crystal & case & theory & ruthenium-carbon distance in the activated complex (bond being broken) [Å] & TS imaginary mode frequency with a frozen slab (absolute value) [cm^-1] & q$_{Bader}$(ads) at the TS [e] & zero-point energy correction to the forward activation energy [eV] \\
\hline
elementary step RuO(CHD)* → RuO* + CHD* over Ru(10$\bar{1}$5) & chd: 1,3-cyclohexadiene & rev-vdW-DF2 & 3.35 & 101 & -0.89 & 0.01 \\